Simulation summary

RPBE//r2SCAN+rVV10 gives the reaction MoOCl4 → MoCl4* + O* on Co (0001), bare (0.84 nm² cell) (remark: not checked against measurements; other bonds change too; the path was followed in a higher electronic state) an annealed-surface reaction energy, separated reactants to adsorbed products of -1.02 eV.
optB88-vdW//r2SCAN+rVV10 gives the reaction HfCl4 → HfCl3* + Cl* at a full inhibitor layer of 2,2,6,6-tetramethyl-3,5-heptanedione (enol) (bound by Hthd → C11H19O2* + ½ H2; 1.9 per nm²) on Ru (0001), bare (1.57 nm² cell) (remark: not checked against measurements; other bonds change too; the inhibitors move aside, over an unknown barrier) a ΔEr for forming the adsorbed products from the non-interacting reactants of -3.13 eV.
RPBE//rev-vdW-DF2 predicts that the CH₃NCH₂* fragmentation step giving CH₃N* + CH₂* on a NiSi(111) slab with an Ni/Si mixed termination (remark: not checked against measurements) has a ΔrE for separately adsorbed species of -0.25 eV.
RPBE//rev-vdW-DF2 predicts that dissociation of adsorbed SiClF₂ into SiClF* and F* on Si-terminated C54 TiSi₂(111) (remark: not checked against measurements) has a ΔrE for separately adsorbed species of 0.30 eV.
r2SCAN on r2SCAN+rVV10 geometries gives the reaction Hf-N + HF → Hf-F + H-N of one molecule with one Hf-N bond in amorphous Hf2Si2O5N2 (mean over 3 typical bonds) (remark: the same calculation in r2SCAN+rVV10 missed its lab check on reaction energies; a learned potential made the glass; the search is unsure in glasses with a metal; many such bonds gave no path; at some sites the attacked bond doesn't fully break) a reaction energy relative to the gas-phase molecule and the pristine glass (negative = exothermic) of -0.52 eV.
PBE0-D3(BJ) on r2SCAN+rVV10 geometries predicts that the reaction Ge-S + HF → Ge-F + H-S of one molecule with one Ge-S bond in GeS₂ glass (at one 2.26 Å bond picked as typical, with the attacked Ge bonded to 4 S, and the leaving S to 2 Ge at an angle of 82° to the bond) (remark: the same calculation in r2SCAN+rVV10 missed its lab check on reaction energies; a learned potential made the glass) has a reaction energy relative to the gas-phase molecule and the pristine glass (negative = exothermic) of 0.00 eV.
RPBE//rev-vdW-DF2 predicts that *CH₃CCH₃ → *CH₃CCH₂ + *H over W(110) (remark: not checked against measurements) has a ΔrE for separately adsorbed species of -1.17 eV.
HSE06-D3(BJ)//r2SCAN+rVV10 with a CCSD(T) cluster correction predicts that the etch step (*Si)SiH3 + *Si-H → *Si-*Si + SiH4(g), where the two that stay were already bonded before the step (SiH4 leaving, with a neighbour's H; once the site has reacted with 2 H2) on Si(100)-(2×1), with one H on each dimer atom (1.18 nm² cell) (remark: r2SCAN+rVV10 missed its lab check on desorption) has an energy of reaction with the products at infinite separation of 1.80 eV.
optB88-vdW//r2SCAN+rVV10 gives the reaction Mo(cht)(CO)3 → Mo(cht)(CO)2* + CO (Mo(cht)(CO)3 = tricarbonyl(cycloheptatriene)molybdenum) on amorphous Si3N4 with 4.3 NH2 and 4.3 NH per nm² (1.16 nm² cell) (remark: not checked against measurements; its edge-sharing tetrahedra may be unusually reactive; one patch of a glass that a learned potential made; the slab has a lower form) a ΔEr for forming the adsorbed products from the non-interacting reactants of -0.13 eV, an overall reaction energy, separated reactants to separated products of 0.10 eV and a by-product desorption energy of 0.23 eV.
RPBE//rev-vdW-DF2 gives ring-opening reaction of cyclo[C(O)CCHCHCCHCHCH₂]* to adsorbed CCHCHCCHCHCH₂CO over Rh(211) (remark: not checked against measurements) a ΔrE for separately adsorbed species of -1.10 eV.
rev-vdW-DF2//r2SCAN+rVV10 gives the ligand transfer F* + Si(CH3)4 → CH3* + SiF(CH3)3, which hands CH3 to a top Ga atom (originally bonded to 3 F and 2 O) on fluorinated β-Ga2O3(010), with 11.6 F per nm² (1.37 nm² cell) (remark: not checked against measurements; the product has a lower form; the surface is metastable, as it has a lower form) an overall reaction energy, separated reactants to separated products of -0.08 eV and an E_des of the gaseous product of 1.28 eV.
rev-vdW-DF2 gives the reaction Ir(C2H4)2(Cp)* + H* → Ir(C2H4)2* + CpH* on Al/Ir-terminated IrAl(110) (remark: this method puts whole depositions too far uphill) a ΔrE for separately adsorbed species of -2.15 eV.
rev-vdW-DF2//r2SCAN+rVV10 gives the etch step *ReO + *O → ReO2(g) (the Re is an adatom, and takes O from the terrace) on Re(0001) with 8.6 O per nm² on its terrace (1.05 nm² cell) (remark: not checked against measurements; a structure isn't fully relaxed) an E_rxn to the adsorbed product state of 0.39 eV.
r2SCAN+rVV10 predicts that the reaction H(g) + H* → H2(g) (abstraction by a radical) at a surface Ga atom on H-covered GaN(0001) (H on three top atoms in four, 1.05 nm² cell) (remark: not checked against measurements) has a reaction energy ΔE, separated reactants → separated products of -1.10 eV, a reaction energy ΔE, separated reactants → adsorbed products (before desorption) of -1.34 eV and a product desorption energy of 0.24 eV.
RPBE//rev-vdW-DF2 predicts that the reaction MoO(OH)Cl2* → MoOCl2* + OH* on Si-terminated hexagonal MoSi2(10-11) (remark: this method puts whole depositions too far uphill) has a ΔrE for separately adsorbed species of -0.84 eV.
r2SCAN+rVV10//rev-vdW-DF2 predicts that the reaction SiH2Cl2* → SiHCl2* + H* on Co/Si-terminated CoSi(100) precovered with 20.5 Co per nm² (1.17 nm² cell) (remark: not checked against measurements; the energy of spin polarization is rev-vdW-DF2's; it may split as it lands; an adsorbed state may be short-lived; the slab's lower magnetic state isn't used) has a ΔrE for separately adsorbed species of -2.57 eV.